Computed values

## TiSi (titanium monosilicide) [P4/mmm], on the lattice of TiAl
DFT (LDA) results
calculated energy gap: 0.00 eV
measured: unstrained TiSi (Pnma): band gap 0 eV (metallic, no gap)

## Hg7Se6Te [R3m]
hybrid DFT (HSE06) results
atomic volume: 30.3 Å³/atom